Simulation summary

Formula	Space group	Functional	Result	experimental value
rhombohedral C$_{3}$F	R$\bar{3}$m	rev-vdW-DF2	theoretical density 3.31 g/cm3; energy above the convex hull of competing phases 167 meV/atom	-
rhombohedral MoNS	R$\bar{3}$m	r²SCAN+rVV10	theoretical density 5.83 g/cm3; energy above the convex hull of competing phases 86 meV/atom; cohesive energy E$_{c}$ 5.28 eV atom⁻¹	-
hexagonal polonium(IV) oxide	P6$_{3}$/mmc	DFT-r2SCAN	theoretical density 4.37 g/cm3; energy above the convex hull of competing phases 414 meV/atom; cohesive energy E$_{c}$ 3.26 eV atom⁻¹; electronic DOS g(E$_{F}$) 0.01 per eV per atom	PoO2 (cubic, Fm-3m): density = 8.9 g/cm³ (298 K)
delafossite copper indium oxide	R$\bar{3}$m	r²SCAN+rVV10	theoretical density 6.45 g/cm3; energy above the convex hull of competing phases 35 meV/atom; cohesive energy E$_{c}$ 4.48 eV atom⁻¹	-
rhombohedral Sc$_{2}$Cu$_{3}$Zn$_{8}$Al$_{6}$	R$\bar{3}$m	DFT-PBEsol	theoretical density 5.71 g/cm3; electronic DOS g(E$_{F}$) 0.21 per eV per atom	-
Li2O	Pnma	DFT-r2SCAN	theoretical density 2.19 g/cm3; energy above the convex hull of competing phases 89 meV/atom; cohesive energy E$_{c}$ 3.89 eV atom⁻¹	Li2O (Fm-3m): density = 2.013 g/cm³ (given as specific gravity), cohesive energy = 279.5 kcal/mol (atomization energy per formula unit)
tetragonal NbMo$_{2}$Al	P4$_{1}$22	DFT-r2SCAN	theoretical density 8.17 g/cm3; energy above the convex hull of competing phases 10 meV/atom; cohesive energy E$_{c}$ 5.59 eV atom⁻¹; electronic DOS g(E$_{F}$) 0.59 per eV per atom	-
trigonal Hf$_{6}$CN	P$\bar{3}$1c	DFT-r2SCAN	theoretical density 12.86 g/cm3; energy above the convex hull of competing phases 61 meV/atom; cohesive energy E$_{c}$ 7.14 eV atom⁻¹; electronic DOS g(E$_{F}$) 0.68 per eV per atom	-
triclinic Rb$_{6}$Er$_{8}$O$_{12}$(O$_{2}$)$_{3}$	P$\bar{1}$	r²SCAN0	theoretical density 6.51 g/cm3; energy above the convex hull of competing phases 92 meV/atom	-
monoclinic LaAg$_{2}$O$_{4}$	C2/c	DFT-r2SCAN	theoretical density 7.20 g/cm3; energy above the convex hull of competing phases -21 meV/atom; cohesive energy E$_{c}$ 4.49 eV atom⁻¹	-
monoclinic Sn$_{5}$TeS$_{4}$	Cc	DFT-r2SCAN	theoretical density 5.07 g/cm3; energy above the convex hull of competing phases 27 meV/atom; cohesive energy E$_{c}$ 3.45 eV atom⁻¹	-
orthorhombic Lu$_{2}$Sc$_{2}$SiBiTe$_{2}$	Cmmm	DFT-r2SCAN	theoretical density 7.50 g/cm3; cohesive energy E$_{c}$ 4.61 eV atom⁻¹; electronic DOS g(E$_{F}$) 0.307 per eV per atom	-
tetragonal beryllium diphosphide	P4$_{1}$2$_{1}$2	DFT-r2SCAN	theoretical density 2.39 g/cm3; cohesive energy E$_{c}$ 3.90 eV atom⁻¹	BeP2 (phase not stated): density = 2.49 g/cm³
hexagonal LiAlW$_{2}$Si$_{3}$N$_{8}$	P6$_{3}$/mmc	DFT-r2SCAN	theoretical density 6.32 g/cm3; energy above the convex hull of competing phases 13 meV/atom; cohesive energy E$_{c}$ 6.05 eV atom⁻¹	-
tetragonal Li$_{2}$FeInO$_{4}$	I$\bar{4}$m2	r²SCAN+U	theoretical density 5.16 g/cm3; energy above the convex hull of competing phases 29 meV/atom	-
Fe3Pt	Fm-3m	DFT-r2SCAN	theoretical density 11.61 g/cm3; energy above the convex hull of competing phases 27 meV/atom; cohesive energy E$_{c}$ 5.09 eV atom⁻¹; electronic DOS g(E$_{F}$) 0.58 per eV per atom	-
orthorhombic CsDySb$_{2}$Te$_{5}$	Pnma	r²SCAN+rVV10	theoretical density 5.88 g/cm3; energy above the convex hull of competing phases 12 meV/atom	-
cubic Lu$_{3}$YO$_{6}$	Ia$\bar{3}$	DFT-r2SCAN	theoretical density 8.34 g/cm3; energy above the convex hull of competing phases 1 meV/atom; cohesive energy E$_{c}$ 7.28 eV atom⁻¹	-
rock-salt thorium(IV) carbide	Fm$\bar{3}$m	DFT-r2SCAN	theoretical density 10.51 g/cm3; energy above the convex hull of competing phases -2 meV/atom; cohesive energy E$_{c}$ 7.19 eV atom⁻¹; electronic DOS g(E$_{F}$) 0.40 per eV per atom	density = 10.67 g/cm³ (cubic, theoretical), cohesive energy = 1435 kJ/mol (heats of formation)
rhombohedral TlSiTe$_{3}$	R$\bar{3}$	DFT-r2SCAN	theoretical density 6.12 g/cm3; energy above the convex hull of competing phases 95 meV/atom; cohesive energy E$_{c}$ 2.83 eV atom⁻¹	-
rhombohedral TiTaN$_{3}$	R$\bar{3}$	DFT-r2SCAN	theoretical density 8.16 g/cm3; energy above the convex hull of competing phases 145 meV/atom; cohesive energy E$_{c}$ 6.73 eV atom⁻¹	-
YBi3Te6	R-3m	r²SCAN+rVV10	theoretical density 7.01 g/cm3; energy above the convex hull of competing phases 15 meV/atom; cohesive energy E$_{c}$ 3.31 eV atom⁻¹	-
tetragonal LiW$_{2}$O$_{6}$	P4$_{2}$/mnm	DFT-r2SCAN	theoretical density 7.80 g/cm3; energy above the convex hull of competing phases 46 meV/atom; cohesive energy E$_{c}$ 6.13 eV atom⁻¹; electronic DOS g(E$_{F}$) 0.30 per eV per atom	-
tetragonal Tl$_{4}$BaSe$_{7}$	P42$_{1}$2	r²SCAN+rVV10	theoretical density 7.51 g/cm3; energy above the convex hull of competing phases 47 meV/atom; cohesive energy E$_{c}$ 3.17 eV atom⁻¹	-